First-principles data

formula, symmetry, functional, result
orthorhombic ZrTiVMnGe2, Pmc21, DFT-r2SCAN, bulk modulus B0 124 GPa
monoclinic AuAlWO6, Pc, DFT-r2SCAN, heat of formation -1.9 eV/atom
BeAlAsTe, P3m1, AFQMC on cohesion (against r2SCAN+rVV10), AFQMC correction to the cohesive energy -0.14 eV/atom
monoclinic Co5Ni2, C2/m, DFT-r2SCAN, atomic volume 11 A^3/atom
monoclinic Tl4SnS4, P2/m, r2SCAN+rVV10, net magnetic moment μ 0.0 μB/atom
RbSrSi2NH6F22, P1, DFT-r2SCAN, atomic volume 13 A^3/atom
AlHf3N5, Pm, DFT-r2SCAN, heat of formation -1.8 eV/atom
monoclinic Cs2K2LiInSn3, Cc, DFT-r2SCAN, calculated density 3.70 g/cc; decomposition energy ΔEd (compound minus competing phases) 11 meV per atom; cohesive energy per atom 2.22 eV/atom